According to mBEEF, Hg4SrAs2 in R-3m has a formation enthalpy of -0.2 eV atom⁻¹. According to r²SCAN+rVV10, C2H6N4O2 in P2_1/c, monoclinic has a formation enthalpy of -0.4 eV atom⁻¹. According to HSE06, Rh2ZnPtBi8 in I4/mmm, tetragonal has a calculated Eg of 0.0 eV. At the MACE-MPA-0 (machine-learned potential) level, Pt3Co3Ni4 in P3m1, trigonal shows a formation enthalpy of 0.0 eV atom⁻¹. At the r2SCAN level, Ba4CuAuSb2 in P4/mmm shows a harmonic mean of the directional hole effective masses of 0.171 m₀. At the rVV10 level, W4Te7S in Pm (+1.5% biaxial strain in the (001) plane, other dimensions held) shows a density of states within about 0.4 eV of the Fermi energy of 0.315 states/eV per atom, a total energy per atom referenced to zero strain of 6.345 meV/atom and a ⟨σ∥⟩ (tension positive) of 2.449 GPa. According to PBEsol, LiCaLuF6 in P3, trigonal (remark: doubtful: the differences between the cells may be largely numerical noise or rounding) has an effective mass of electrons of 0.55 m₀. According to r2SCAN, Fe2AsTe in P6_3/mmc, hexagonal (remark: doubtful: it relaxed to a cell whose proportions differ from the given one's by over 8%) has a formation enthalpy of 0.2 eV atom⁻¹. According to PET-OMat-S (machine-learned potential), SrCa4Ag5 in P4/mmm, tetragonal (ε_biax = -1% in the (001) plane) has an average volume per atom of 26 Å³/atom. According to r2SCAN, MgCdHg2S4 in P4mm, tetragonal has an average volume per atom of 20 Å³/atom. According to r2SCAN, LaHg2Cd in Fm-3m, cubic has a calculated Eg of 0.0 eV. According to HISS, V3Se in I-42m, tetragonal ([001] axis strained uniaxially by +3%) has a calculated Eg of 0.0 eV. According to r2SCAN, Mn4Fe4Ni in I4/mmm, tetragonal has a magnetic moment of 2.0 μB/atom. According to PET-MAD-S 1.6 (machine-learned potential), Fr2PdF6 in Fm-3m, cubic has a shear modulus (VRH average) of 17.47 GPa, a VRH Young's modulus of 44.82 GPa, an elastic stiffness constant C11 of 50.76 GPa, an elastic stiffness constant C12 of 26.19 GPa, an elastic stiffness constant C44 of 22.12 GPa and a ν_VRH of 0.283. According to HSE06, InAlB2As4 in I-42m, tetragonal has a calculated lowest direct band-gap energy E_dir of 1.090 eV and a harmonic mean of the directional hole effective masses of 0.205 m₀. According to RPA@r²SCAN, α-AgGaO2 in R-3m has a formation enthalpy of -1.4 eV atom⁻¹. At the r2SCAN level, ScAs in Pm-3m, cubic (at the lattice parameters of ScSb) (remark: doubtful) shows an average band velocity magnitude at EF of 3.027 10⁵ m/s. According to HSE06, Cu3IrAl8 in Pm-3m has a K0 of 105 GPa. According to SevenNet-l3i5 (machine-learned potential), TlZn2I5 in C2 has an average volume per atom of 46 Å³/atom. According to HSE06, TiCu4Cd in F-43m, cubic (remark: without LO-TO splitting) has a maximum zone-center phonon frequency (no LO-TO splitting) of 328 1/cm. At the r2SCAN level, FeNi2S4 in C2/m, monoclinic (at the lattice parameters of FeV2S4) (remark: doubtful) shows a density of states within about 0.2 eV of the Fermi energy of 0.371 states/eV per atom, a spin polarization around the Fermi energy of -75.74 %, a shear modulus (VRH average) of 40.17 GPa, a VRH Young's modulus of 103.3 GPa, a maximum site-projected spin moment of 3.447 μB and a ν_VRH of 0.286. At the r2SCAN level, Sc4PSe3 in I4/mmm, tetragonal shows a K0 of 89 GPa. At the OFR2 level, CdI2-type PdTe2 (+0.75% shear, axes [0001] and [1-100]) shows a density of states within about 0.2 eV of the Fermi energy of 0.495 states/eV per atom, a total energy per atom referenced to zero strain of 0.085 meV/atom and a stress in shear of 0.145 GPa. According to PET-OMAD-S (machine-learned potential), Pb3MoO6 in C2/m, monoclinic has a K0 of 83 GPa. According to LDA, ZrTi2VC4 in C2/m, monoclinic (ε_biax = -2.4% in the (001) plane) has an average volume per atom of 10 Å³/atom. At the SevenNet-l3i5 (machine-learned potential) level, Sb6TeO12 in R-3, rhombohedral shows an average volume per atom of 17 Å³/atom. At the PBEsol level, Sb2S3 in R-3c, rhombohedral (remark: doubtful: the cell is unstable against strain in DFT) shows an elastic stiffness constant C11 of 18.18 GPa, an elastic stiffness constant C12 of 46.29 GPa, an elastic stiffness constant C13 of 28.19 GPa, an elastic stiffness constant C33 of 38.64 GPa and an elastic stiffness constant C44 of 3.46 GPa. At the PBEsol level, Mn3B4 in Immm, orthorhombic (ε_biax = -2.4% in the (100) plane) shows a largest B–ligand distance in the first coordination shell of 1.726 Å and an ε⊥ (normal to the (100) plane) of 2.070 %. According to HSE06, Fe5Pt4Ni in P4/mmm, tetragonal ([001] axis strained uniaxially by +1.5%) (remark: doubtful: the cell isn't fully relaxed) has a magnetic moment of 1.9 μB/atom. According to PBEsol, CeRuFe in Imma, orthorhombic has a formation enthalpy of -0.2 eV atom⁻¹. According to PET-MAD-S 1.6 (machine-learned potential), MgY3Al2 in P4/mmm, tetragonal has a shear modulus (VRH average) of 34.44 GPa, a VRH Young's modulus of 85.19 GPa, an elastic stiffness constant C11 of 80.50 GPa, an elastic stiffness constant C12 of 41.41 GPa, an elastic stiffness constant C13 of 42.82 GPa and an elastic stiffness constant C33 of 71.00 GPa. According to BEEF-vdW, Ni2In3Bi in Fmm2, orthorhombic (at the lattice parameters of Ag2In3Bi) has a calculated Eg of 0.0 eV.